Simulation summary

| Compound | Case | Theory | Remark | Result |
|---|---|---|---|---|
| surface reaction Al(dmap)I2* -> AlI₂* + dmap* over the Al-terminated (101̄1) surface of Ni₂Al₃ | dmap: 1-dimethylamino-2-propoxide | optB88-vdW//rev-vdW-DF2 | this method puts whole depositions too far uphill | energy change of the surface reaction, each species adsorbed on its own -0.35 eV |
| surface reaction CH₃NH_ads → CH₃_ads + NH_ads over Pt(111) | - | RPBE//rev-vdW-DF2 | not checked against measurements | energy change of the surface reaction, each species adsorbed on its own -0.16 eV |
| the reaction CCH2CHCC* + O* → CCHCHCC* + OH* on Ir(100) | - | r²SCAN+rVV10//rev-vdW-DF2 | not checked against measurements | energy change of the surface reaction, each species adsorbed on its own -0.27 eV |
| hydrogenated a-C containing 36 atom % H (C₉₆H₅₄ supercell) | reaction C=C + HBr → C(Br)-CH of one molecule with one C=C bond, at one 1.34 Å bond picked as typical, with the attacked C bonded to 1 H and 2 C, and the double bond's other C to 3 C at angles of 114° and 123° to the bond | r²SCAN+rVV10 | this method missed its lab check on reaction energies; the glass is a bond-switching model | ΔE_rxn (vs. free molecule + empty glass, negative = favourable) 1.33 eV |
| reaction C2H2* → 2 CH* on Al-terminated θ-CuAl2(001) precovered with 5.5 N per nm² | 1.46 nm² cell | rev-vdW-DF2 | not checked against measurements; the surface itself rearranges; the layer rearranges into a higher form than its reference, and a lower one may exist; an adsorbed state may be short-lived | energy change of the surface reaction, each species adsorbed on its own -1.21 eV |
| ScF₃(100) surface at a six-coordinate site | ligand transfer F* + SiCl2(CH3)2 → Cl* + SiFCl(CH3)2, which hands Cl to a top Sc atom (originally bonded to 6 F), 1.62 nm² cell | rev-vdW-DF2//r²SCAN+rVV10 | not checked against measurements; other bonds change too | reaction energy from the separated reactants to the separated products -0.22 eV; energy of reaction from the isolated reactants to the adsorbed products, without desorption -1.04 eV; E_des(product) 0.82 eV |
| reaction CCHCHCHCHC* → 2 CHCHC* on Si/Ti-terminated C54-TiSi2(131) (axes a < b < c) | - | rev-vdW-DF2 | not checked against measurements | energy change of the surface reaction, each species adsorbed on its own -0.20 eV |
| the reaction SiH4* → SiH3* + H* on Ru/Si-terminated CsCl-type RuSi(110) precovered with 3.1 PF3 per nm² | 0.97 nm² cell | RPBE//rev-vdW-DF2 | not checked against measurements | energy change of the surface reaction, each species adsorbed on its own -0.09 eV |
| clean TiO₂(110) (rutile) | etch step *TiCl + HCl(g) → *TiCl-Cl + H (on 1 O) (HCl splitting its H-Cl bond; once the site has reacted with 1 HCl), 1.15 nm² cell | RPBE//r²SCAN+rVV10 | not checked against measurements; other bonds change too; sensitive to the slab's thickness | reaction energy from the separated reactants to the product -0.38 eV |
| a-As₂Se₃ | reaction As-Se + H2 → As-H + H-Se of one molecule with one As-Se bond, at one 2.44 Å bond picked for a low transition state, with the attacked As bonded to 3 Se, and the leaving Se to 2 As at an angle of 84° to the bond | r²SCAN on r²SCAN+rVV10 geometries | the same calculation in r2SCAN+rVV10 missed its lab check on reaction energies; a learned potential made the glass | ΔE_rxn (vs. free molecule + empty glass, negative = favourable) 0.37 eV |
| surface reaction H₂(a) → 2 H(a) on molybdenum (321) precovered with 1.8 ethylbenzene (PhEt) molecules per square nanometre | 1.67 nm² cell, PhEt: ethylbenzene | RPBE//rev-vdW-DF2 | not checked against measurements; it may split as it lands | energy change of the surface reaction, each species adsorbed on its own -0.73 eV |
| OH-covered bixbyite In₂O₃(111), bridging OH site density 3.4 per nm² | reaction O-InMe2* + OH → O-InMe(OH)* + Me (ligand's substitution by a radical; following O-H* + InMe3 → O-InMe2* + CH4; the grafted In is bonded to one O and one OH of the surface), 1.78 nm² cell | r²SCAN+rVV10 | not checked against measurements | reaction energy at the most stable site found, from separated reactants to separated products -1.57 eV; energy of reaction from isolated reactants to adsorbed products, before any product desorbs -1.54 eV |
| otherwise H-passivated Ge(110) surface | reaction I* + H* → HI(g) (recombinative desorption) at two top atoms that face each other across a trough (Ge-I and Sn-H), 1.36 nm² cell | r²SCAN+rVV10 | not checked against measurements | reaction energy ΔE_r to the isolated products 2.32 eV |
| reaction cyclo[C(CH₃)(SiCl₃)CHCHCHCH]* → cyclo[C(CH₃)(SiCl₂)CHCHCHCH]* + Cl* on Si-terminated HfSi(210) (axes b < c < a) | - | RPBE//rev-vdW-DF2 | not checked against measurements | energy change of the surface reaction, each species adsorbed on its own -1.54 eV |
| amorphous SiO₂ surface with an OH density of 4.1 nm⁻² | reaction O-H* + O-Mn(iPr-amd)* → (O)2Mn* + HiPr-amd (later ligand exchange; following O-H* + Mn(iPr-amd)2 → O-Mn(iPr-amd)* + HiPr-amd; the grafted Mn is bonded to one O and one OH of the surface; iPr-amd = N,N'-diisopropylacetamidinato), 1.45 nm² cell | ωB97M-V//r²SCAN+rVV10 | not checked against measurements; a second program differs on some of this step's energies; one patch of a glass that a learned potential made | reaction energy ΔE_r to the isolated products 1.61 eV; energy change of reaction up to the adsorbed products -0.39 eV; energy required to desorb the gaseous product 2.00 eV |
| otherwise clean Si0.5Ge0.5(001)-2×1, strained to the lattice of Si (−2.0%) | reaction BH2* → BH* + H* (decomposition of an adsorbed fragment; the group's H moves to a surface Si atom that is three or more bonds from its site, and its B atom bonds to a surface Si atom that is two bonds from its site) at the two atoms of one dimer (Si-BH2 and Si-H), 2.36 nm² cell | rev-vdW-DF2//r²SCAN+rVV10 | not checked against measurements; a state with two lone dangling bonds may have a lower, spin-polarized form; one random arrangement of the alloy; the surface rearranged as it relaxed | reaction energy, E(products) − E(reactants) -0.05 eV |
| Ru(101̄0) with 1.1 F/nm² on the terrace | etch step *RuF3 + *F → RuF4(g) (the Ru is an adatom, and takes F from the terrace), 0.92 nm² cell | rev-vdW-DF2//r²SCAN+rVV10 | not checked against measurements; its electronic state is in doubt; r2SCAN+rVV10's magnetism here may be an artefact; the initial surface has a lower form; the open-shell product is less sure | overall reaction energy to the desorbed products 5.13 eV |
| amorphous Al₂O₃ surface with an OH density of 7.2 nm⁻² | reaction O-H* + WF6 → O-WF5* + HF (first ligand exchange), 1.11 nm² cell | rev-vdW-DF2//r²SCAN+rVV10 | not checked against measurements; one patch of a glass that a learned potential made | reaction energy at the most stable site found, from separated reactants to separated products -0.92 eV |
| breakdown of SiI₃OCH(CH₃)₂ already adsorbed on Si/Ti-terminated Ti₅Si₃(0001) into CH₃CH(CH₃)O* and SiI₃* | - | RPBE//rev-vdW-DF2 | not checked against measurements; the program warned about an electronic state; an adsorbate has partly split | energy change of the surface reaction, each species adsorbed on its own -1.78 eV |
| reaction AlH2(acac)* → AlH(acac)* + H* on Al-terminated NiAl(100) | acac: acetylacetonate | r²SCAN+rVV10//rev-vdW-DF2 | this method puts whole depositions too far uphill; a bond is so stretched that an adsorbate may be little more than its pieces | energy change of the surface reaction, each species adsorbed on its own 0.05 eV |
| 4H-SiC(0001) with a monolayer of H (one on each outermost Si atom) | etch step (*C)3Si• + XeF2(g) → (*C)3SiF + XeF(g) (the dangling bond taking F from XeF2), 0.98 nm² cell | HSE06-D3(BJ)//r²SCAN+rVV10 | not checked against measurements; on the hexagonally stacked one of this polytype's two terraces | reaction energy from separated reactants to separated products -4.16 eV; ΔE_rxn from isolated reactants to adsorbed products (before desorption) -4.35 eV; E_des of the gaseous product 0.19 eV |
| H-covered InP(001)-2×2 | reaction Zn(CH3)2(g) + H* → ZnCH3* + CH4(g) (exchange with a surface group; the molecule's C atom bonds to the surface group's H atom, and the rest of the molecule stays on the surface) at a surface P atom, one H on each dimer, 1.39 nm² cell | RPBE//r²SCAN+rVV10 | not checked against measurements | energy of reaction from isolated reactants to adsorbed products, before any product desorbs -0.88 eV; energy required to desorb the gaseous product -0.07 eV |
| a-SnO₂ | reaction Sn-O + H2O → Sn-OH + H-O of one molecule with one Sn-O bond, lowest found in a search over such bonds | r²SCAN on r²SCAN+rVV10 geometries | the same calculation in r2SCAN+rVV10 missed its lab check on reaction energies; a learned potential made the glass; the search is unsure in glasses with a metal; the attacked bond doesn't fully break | ΔE_rxn (vs. free molecule + empty glass, negative = favourable) -1.38 eV |
| otherwise clean GaN(101̄0) at ε_∥ = +1.5% | reaction CH3* + H* → CH4(g) (recombinative desorption) at two bonded surface atoms (Ga-CH3 and N-H), 1.35 nm² cell | r²SCAN+rVV10 | not checked against measurements | reaction energy ΔE_r to the isolated products 1.63 eV; energy change of reaction up to the adsorbed products 1.37 eV; energy required to desorb the gaseous product 0.26 eV |
| reaction MoCl₄* + SiI₃* → MoCl₃* + SiClI₃* on Si-terminated hexagonal MoSi₂(101̄1) | - | RPBE//rev-vdW-DF2 | this method puts whole depositions too far uphill; the surface itself rearranges; an adsorbate has partly split | energy change of the surface reaction, each species adsorbed on its own -0.23 eV |
| splitting of SiHOC(CH₃)(CHC(CH₃)(O))* on Rh(100) into co-product adsorbates acetylacetonate (acac*) and SiH* | acac: acetylacetonate | RPBE//rev-vdW-DF2 | not checked against measurements | energy change of the surface reaction, each species adsorbed on its own -0.50 eV |
| a-ZnSnO₃ | reaction Zn-O + HCl → Zn-Cl + H-O of one molecule with one Zn-O bond, at one 2.01 Å bond picked for a low transition state, with the attacked Zn bonded to 4 O, and the leaving O to 2 Sn and 1 Zn at angles of 98° and 132° to the bond | PBE0-D3(BJ) on r²SCAN+rVV10 geometries | the same calculation in r2SCAN+rVV10 missed its lab check on reaction energies; a learned potential made the glass; other bonds change too; the search is unsure in glasses with a metal; the molecule falls apart with no barrier; includes a lasting rearrangement of the glass | ΔE_rxn (vs. free molecule + empty glass, negative = favourable) -0.13 eV |
| otherwise H-covered diamond(001)-2×1 | reaction Br* + H* → HBr(g) (recombinative desorption) at the two atoms of one dimer (C-Br and C-H), 1.01 nm² cell | RPBE//r²SCAN+rVV10 | not checked against measurements; the surface rearranged as it relaxed | reaction energy ΔE_r to the isolated products 2.41 eV |
| bare Ti(0001) | reaction CoCp(CO)2 → Co(C5H5)(CO)* + CO* (dissociative adsorption), 1.19 nm² cell | rev-vdW-DF2//r²SCAN+rVV10 | not checked against measurements; its electronic state is in doubt; r2SCAN+rVV10's magnetism here may be an artefact | reaction energy relative to the separated reactants -6.91 eV; reaction energy at the most stable site found, from separated reactants to product -7.54 eV |
| Al₃Ta(110) surface reaction N(CH₃)₂* → CH₃NCH₂* + H* (Al-terminated slab, 17.2 at./nm² of preadsorbed Al) | 1.4 nm² cell | r²SCAN+rVV10//rev-vdW-DF2 | not checked against measurements; the surface itself rearranges | energy change of the surface reaction, each species adsorbed on its own 0.90 eV |
| the reaction N(CH3)2* → CH3NCH2* + H* on Si-terminated NbSi2(10-12) precovered with 13.7 Si per nm² | 1.53 nm² cell | optB88-vdW//rev-vdW-DF2 | not checked against measurements; the surface itself rearranges; the layer rearranges into a higher form than its reference, and a lower one may exist; the layer rearranges into a lower form than its reference; the layer has a lower arrangement that the search missed | energy change of the surface reaction, each species adsorbed on its own -0.01 eV |
| loss of one I atom from adsorbed SiBrI₂ to the surface, forming SiBrI* and I*, on Si-terminated Mo₅Si₃(110) | - | r²SCAN+rVV10//rev-vdW-DF2 | not checked against measurements | energy change of the surface reaction, each species adsorbed on its own -1.17 eV |